{"formula": "Al2O3 (amorphous, 7.2 surface OH per nm²)", "case": "C atom (in C8H25MoN4; bonded to 3 H and N; one of 8 alike) of reacted Mo(NMe2)4 (turned into C8H25MoN4 (with H from the slab, on O)), coverage = 0.90/nm2", "xc": "r²SCAN ΔSCF on r²SCAN+rVV10 geometries", "remark": "not checked against measurements; one small patch, and a learned potential made the glass; the surface is metastable, as it has a lower form; other products may be lower", "core-level C 1s binding-energy shift (relative to C bonded to 3 H and N in gaseous Mo(NMe2)4) [eV]": 0.67, "initial-state part of the C 1s shift (relative to C bonded to 3 H and N in gaseous Mo(NMe2)4) [eV]": 1.31, "final-state (screening) part of the C 1s shift (relative to C bonded to 3 H and N in gaseous Mo(NMe2)4) [eV]": -0.64}
{"formula": "SiO2 (amorphous, 4.1 surface OH per nm²)", "case": "C atom (in C3H6O; bonded to 3 H and C; C-C 1.51 Å) of reacted acetone (inserted into a surface Si-O bond), coverage = 0.69/nm2", "xc": "HSE06 ΔSCF on r²SCAN+rVV10 geometries", "remark": "not checked against measurements; one small patch, and a learned potential made the glass; the surface is metastable, as it has a lower form; other products may be lower", "core-level C 1s binding-energy shift (relative to C bonded to 3 H and C in gaseous acetone) [eV]": -0.71}
{"formula": "adsorbate-free Ir(111)", "case": "C atom (bonded to 3 H and C) of intact adsorbed EtSH, coverage = 0.98/nm2", "xc": "r²SCAN ΔSCF on r²SCAN+rVV10 geometries", "remark": "not checked against measurements", "core-level C 1s binding-energy shift (relative to C bonded to 3 H and C in gaseous EtSH, after adding the adsorbate-free surface's work function) [eV]": -0.86, "initial-state part of the C 1s shift (relative to C bonded to 3 H and C in gaseous EtSH, after adding the adsorbate-free surface's work function) [eV]": 1.31, "final-state (screening) part of the C 1s shift (relative to C bonded to 3 H and C in gaseous EtSH, after adding the adsorbate-free surface's work function) [eV]": -2.17}
{"formula": "adsorbate-free Cu(111)", "case": "C atom (bonded to H, C and N; 4.3 Å above the adsorbate-free surface's top heavy atom) of intact adsorbed imidazole, coverage = 1.14/nm2", "xc": "RPBE ΔSCF on r²SCAN+rVV10 geometries", "remark": "not checked against measurements; the hole is probably overscreened in this small cell; a charge-transfer final state, so the main line may lie higher", "core-level C 1s binding-energy shift (relative to C bonded to H, C and N in gaseous imidazole, 1.37 and 1.37 Å from its heavy neighbours, after adding the adsorbate-free surface's work function) [eV]": -0.38}
{"formula": "hydroxylated monoclinic HfO2(-111), with 2.3 terminal OH and 2.3 bridging OH per nm²", "case": "C atom (in C2H5Zn; bonded to 2 H, C and Zn) of the adsorbed product of the step O-H* + ZnEt2 → O-ZnEt* + C2H6, coverage 0.76 per nm²", "xc": "r²SCAN ΔSCF on r²SCAN+rVV10 geometries", "remark": "not checked against measurements; the product may have lower forms", "core-level C 1s binding-energy shift (relative to C bonded to 2 H, C and Zn in gaseous ZnEt2) [eV]": -0.78, "initial-state part of the C 1s shift (relative to C bonded to 2 H, C and Zn in gaseous ZnEt2) [eV]": 0.23, "final-state (screening) part of the C 1s shift (relative to C bonded to 2 H, C and Zn in gaseous ZnEt2) [eV]": -1.01}
{"formula": "bare Ru(0001)", "case": "C atom (in CO; bonded to O, and to Ru of the surface) of reacted COS (split into CO (on Ru) and S (on Ru)), coverage 0.99 per nm²", "xc": "RPBE ΔSCF on r²SCAN+rVV10 geometries", "remark": "not checked against measurements; other products may be lower", "C 1s BE shift (adsorbate-free surface WF added, ref. C bound to O and S in COS gas) [eV]": -4.72}
{"formula": "4H-SiC", "case": "C_Si–H_i, 4H polytype, charge +1, on the Si site with 4 C at 1.88 to 1.89 Å, atom: C with 1 H at 1.09 Å and 3 Si at 1.85 to 1.86 Å, 1.1 Å from the defect", "xc": "r²SCAN ΔSCF", "remark": "such values missed their lab check; it made C-H's shift too negative", "C 1s core-level shift relative to the same site in the perfect crystal [eV]": 0.15, "C 1s core-level shift with respect to the site-averaged pristine bulk value [eV]": 0.12}
{"formula": "bare W(110)", "case": "C atom (in C3H9Si; bonded to 3 H and Si) of reacted SiMe3Cl (split into C3H9Si (on W) and Cl (on W)), coverage 0.88 per nm²", "xc": "PBEsol ΔSCF on r²SCAN+rVV10 geometries", "remark": "not checked against measurements; other products may be lower", "vacuum-referenced C 1s binding-energy shift (work function of the adsorbate-free surface added) vs. C bonded to 3 H and Si in gas-phase trimethylsilyl chloride [eV]": -1.48}
{"formula": "H–Si(100)(2×1) with one Si–H bond per dimer atom", "case": "C atom (in C3H7O; bonded to 3 H and C; one of 2 alike) of reacted acetone (turned into C3H7O (with H from the slab, on Si)), coverage = 0.85/nm2", "xc": "r²SCAN ΔSCF on r²SCAN+rVV10 geometries", "remark": "not checked against measurements; other products may be lower", "core-level C 1s binding-energy shift (relative to C bonded to 3 H and C in gaseous acetone) [eV]": -1.65, "initial-state part of the C 1s shift (relative to C bonded to 3 H and C in gaseous acetone) [eV]": -0.24, "final-state (screening) part of the C 1s shift (relative to C bonded to 3 H and C in gaseous acetone) [eV]": -1.41}
{"formula": "bare RuAl(110) surface", "case": "C atom (bonded to H and 2 C, and to 2 Ru of the surface; one of 2 alike) of intact adsorbed CoCp2, coverage = 1.00/nm2", "xc": "RPBE ΔSCF on r²SCAN+rVV10 geometries", "remark": "not checked against measurements; partly dissociated, with a bond stretched by over 18%; at best metastable, as a reacted form is lower", "C 1s chemical shift from carbon bonded to 4 H in the free CH4 molecule, vacuum-referenced by adding the adsorbate-free surface's work function [eV]": -1.54}
{"formula": "β-Si3N4(0001) with 6.0 F and 6.0 NH per nm²", "case": "C atom (in C4H10AlO; bonded to 3 H and Al) of reacted AlMe2(OiPr) (split into C4H10AlFO (with F from the slab, on F) and CH3 (on Si)), coverage = 0.67/nm2", "xc": "r²SCAN ΔSCF on r²SCAN+rVV10 geometries", "remark": "not checked against measurements; other products may be lower", "ΔBE(C 1s) vs. C bonded to 3 H and Al in AlMe2(OiPr)(g) [eV]": -0.77, "initial-state part of the C 1s shift (relative to C bonded to 3 H and Al in gaseous AlMe2(OiPr)) [eV]": -0.06, "final-state (screening) part of the C 1s shift (relative to C bonded to 3 H and Al in gaseous AlMe2(OiPr)) [eV]": -0.71}
{"formula": "pristine (-111) facet of m-ZrO2", "case": "C atom (bonded to H, 2 C and Ru; one of 7 alike) of intact adsorbed Ru(EtCp)2, coverage = 0.75/nm2", "xc": "r²SCAN ΔSCF on r²SCAN+rVV10 geometries", "remark": "not checked against measurements", "core-level C 1s binding-energy shift (relative to C bonded to H, 2 C and Ru in gaseous Ru(EtCp)2, 1.43, 1.43 and 2.18 Å from its heavy neighbours) [eV]": 0.12, "initial-state part of the C 1s shift (relative to C bonded to H, 2 C and Ru in gaseous Ru(EtCp)2, 1.43, 1.43 and 2.18 Å from its heavy neighbours) [eV]": 0.95, "final-state (screening) part of the C 1s shift (relative to C bonded to H, 2 C and Ru in gaseous Ru(EtCp)2, 1.43, 1.43 and 2.18 Å from its heavy neighbours) [eV]": -0.83}